DFT results

[r2SCAN+U shifted to the HSE06 gap] NiEu₂RaO₅ [Immm]: refractive index at long wavelengths = 2.16, electronic permittivity = 4.67, refractive index at 589 nm = 2.35, birefringence at long wavelengths = 0.153, birefringence at 589 nm = 0.286, onset of direct absorption at 1 per μm = 2.59 eV
[r2SCAN+rVV10 shifted to the HSE06 gap] C₁₄H₈Cl₄K₂O₅ [C2/c]: refractive index at long wavelengths = 1.76, electronic permittivity = 3.09, refractive index at 589 nm = 1.80, birefringence at long wavelengths = 0.235, birefringence at 589 nm = 0.266, Abbe number = 25
[r2SCAN+U shifted to the HSE06 gap] MoScCa₂O₆ [P2₁/c]: refractive index at long wavelengths = 2.25, electronic permittivity = 5.05, refractive index at 589 nm = 2.03, birefringence at long wavelengths = 0.061, birefringence at 589 nm = 0.107, onset of direct absorption at 1 per μm = 1.78 eV
[r2SCAN+rVV10 shifted to the HSE06 gap] AgLaCaSe₃ [Cmcm]: refractive index at long wavelengths = 2.62, electronic permittivity = 6.85, refractive index at 589 nm = 2.86, birefringence at long wavelengths = 0.048, birefringence at 589 nm = 0.072, onset of direct absorption at 1 per μm = 2.59 eV
[r2SCAN+rVV10 shifted to the HSE06 gap] C₆H₁₇AsN₂O₅ [P1̄]: refractive index at long wavelengths = 1.60, electronic permittivity = 2.56, refractive index at 589 nm = 1.61, birefringence at long wavelengths = 0.039, birefringence at 589 nm = 0.040, Abbe number = 66
[r2SCAN+rVV10 shifted to the HSE06 gap] C₆H₆CdCl₂N₄ [P2₁/c]: refractive index at long wavelengths = 1.82, electronic permittivity = 3.33, refractive index at 589 nm = 1.88, birefringence at long wavelengths = 0.403, birefringence at 589 nm = 0.489, Abbe number = 18
[r2SCAN+U+rVV10 shifted to the HSE06 gap] MnNpI6 [P-31m]: refractive index at long wavelengths = 2.19, electronic permittivity = 4.79, refractive index at 589 nm = 2.52, birefringence at long wavelengths = 0.089, birefringence at 589 nm = 0.136, onset of direct absorption at 1 per μm = 2.09 eV
[r2SCAN shifted to the HSE06 gap] PaBiNa₂O₆ [R3]: refractive index at long wavelengths = 2.05, electronic permittivity = 4.21, refractive index at 589 nm = 2.13, birefringence at long wavelengths = 0.003, birefringence at 589 nm = 0.004, Abbe number = 16
[r2SCAN+rVV10 shifted to the HSE06 gap] InPbTlBr₆ [P3̄1c]: refractive index at long wavelengths = 2.05, electronic permittivity = 4.19, refractive index at 589 nm = 2.14, birefringence at long wavelengths = 0.045, birefringence at 589 nm = 0.050, Abbe number = 15
[r2SCAN+rVV10 shifted to the HSE06 gap] IrHF₆ [C2/m]: refractive index at long wavelengths = 1.76, electronic permittivity = 3.08, refractive index at 589 nm = 1.75, birefringence at long wavelengths = 0.250, birefringence at 589 nm = 0.295, onset of direct absorption at 1 per μm = 1.94 eV
[r2SCAN shifted to the HSE06 gap] Ag₈SeF₆ [R3̄]: refractive index at long wavelengths = 2.44, electronic permittivity = 5.96, refractive index at 589 nm = 2.51, birefringence at long wavelengths = 0.018, birefringence at 589 nm = 0.406, onset of direct absorption at 1 per μm = 1.03 eV
[r2SCAN shifted to the HSE06 gap] UCdNa₂S₄ [P2/m]: refractive index at long wavelengths = 2.21, electronic permittivity = 4.90, refractive index at 589 nm = 2.31, birefringence at long wavelengths = 0.195, birefringence at 589 nm = 0.272, onset of direct absorption at 1 per μm = 2.94 eV